Calculated properties

At the HSE06 level, RbO₂Cl (Cmcm, no. 63) shows a calculated energy band gap of 4.18 eV.